## OH-terminated amorphous SiO2 (4.1 OH nm⁻²), reaction O-[C6H15Si]* + Ru(EtCp)2 → O-Ru(EtCp)* + [C6H15Si]EtCp (Ru(EtCp)2 = bis(ethylcyclopentadienyl)ruthenium) at a full inhibitor layer of butyl(dimethylamino)dimethylsilane (bound by SiMe2(nBu)(NMe2) + H* → SiC6H15* + C2H7N; 2.1 per nm²), less one molecule per cell,, in-plane cell area 1.45 nm², pressure of the gas 10 Pa
transition-state theory on ωB97M-V//r2SCAN+rVV10 results
remark: not checked against measurements; a higher saddle may lie on the way; from a constrained structure, not a true saddle; one patch of a glass that a learned potential made; the slab has a lower form; with estimated vibrations
log10 of the rate constant of the reaction from the adsorbed state in s⁻¹ (250 °C): -30.2